Computed values

[r2SCAN+U] monoclinic Au3 Co2 Fe1 O6(100) slab [C2/m, no. 12]: ionization energy = 5.07 eV
[r2SCAN] orthorhombic Cs3VO4 (cesium orthovanadate) [Pmmn, no. 59], (001) surface: ionization energy = 4.60 eV
[r2SCAN] chalcopyrite-type NaPN2(110) slab: ionization energy = 5.40 eV
[r2SCAN] tetragonal Al2 Ge1 S1(110) slab [I-42d, no. 122]: ionization energy = 5.22 eV
[r2SCAN] orthorhombic I4 Mo1 W1(100) slab [Cmc21, no. 36]: ionization energy = 6.19 eV
[r2SCAN+rVV10] tetragonal Ca3 Pb1 Se4(100) slab [I4/mmm, no. 139]: ionization energy = 4.30 eV
[r2SCAN] Bi2Sn2O7 [P212121], (100) surface: ionization energy = 6.32 eV
[r2SCAN] monoclinic Li1 O8 Sb3(111) slab [P21/c, no. 14]: ionization energy = 7.56 eV
[r2SCAN] Y2Sc4O9 [P63cm], (11-20) surface: ionization energy = 5.93 eV
[r2SCAN] monoclinic Li2 Mg1 Ni1 O4(121) slab [P2/c, no. 13], nonmagnetic calculation: ionization energy = 5.70 eV
[r2SCAN+rVV10] trigonal Ga1 Mg2 Sb1 Te2(11-20) slab [P3m1, no. 156]: ionization energy = 5.23 eV
[r2SCAN] LuSb3O6 [Pc], (010) surface: ionization energy = 5.67 eV
[r2SCAN+rVV10] monoclinic Co1 Ge1 O6 Tb2(112) slab [P21/c, no. 14] (remark: 4f levels left out): ionization energy = 5.12 eV
[r2SCAN+rVV10] orthorhombic K1 Te1 Tl1(210) slab [Pnma, no. 62]: ionization energy = 3.73 eV
[r2SCAN+rVV10] SnONH [Pnma], (101) surface: ionization energy = 4.89 eV
[r2SCAN] rhombohedral CsTaF6 (cesium hexafluorotantalate) [R-3, no. 148], (11-20) surface: ionization energy = 9.94 eV
[r2SCAN+rVV10] orthorhombic NF3 (nitrogen trifluoride) [Pnma, no. 62], (101) surface: ionization energy = 8.84 eV
[r2SCAN] tetragonal Be1 Pt4 S5(001) slab [I-4m2, no. 119]: ionization energy = 5.87 eV
[r2SCAN] Fe5AlS8 [R-3m], (0001) surface: ionization energy = 5.53 eV
[r2SCAN+rVV10] rhombohedral Li4 Pb1 Te3(10-14) slab [R-3m, no. 166]: ionization energy = 4.76 eV
[r2SCAN] GaOCl [Pbca], (001) surface: ionization energy = 8.40 eV
[r2SCAN+rVV10] ottemannite tin sesquisulfide(001) slab: ionization energy = 5.46 eV; vs observed: Sn2S3 (Pnma): ionisation energy 4.66 eV (single crystal, 300 K, XPS)
[r2SCAN] rhombohedral Al1 F6 In3(10-11) slab [R-3, no. 148]: ionization energy = 5.27 eV
[r2SCAN+D4] BiAsO3 [P-1], (010) surface: ionization energy = 5.37 eV
[r2SCAN+rVV10] trigonal B2 S4 W1(0001) slab [P-3m1, no. 164]: ionization energy = 5.42 eV
[r2SCAN] trigonal Hf1 N1 O1 Te1 Y1(01-12) slab [P-3m1, no. 164]: ionization energy = 4.01 eV
[r2SCAN+rVV10] Bi2O3 [C2/c], (001) surface: ionization energy = 5.24 eV
[r2SCAN] NdCrGeO5 [Pbam], (201) surface (remark: 4f levels left out): ionization energy = 4.76 eV
[r2SCAN+rVV10] tetragonal Ga1 Li1 Se4 Si1(100) slab [I-4, no. 82]: ionization energy = 5.90 eV
[r2SCAN] CaB2C16 [Cmmm], (001) surface: ionization energy = 2.09 eV
[r2SCAN] monoclinic AlAsO4 (aluminum arsenate) [P2/c, no. 13], (010) surface: ionization energy = 8.61 eV
[r2SCAN+rVV10] monoclinic Cs2 Ge1 Te3(11-1) slab [C2/m, no. 12]: ionization energy = 4.28 eV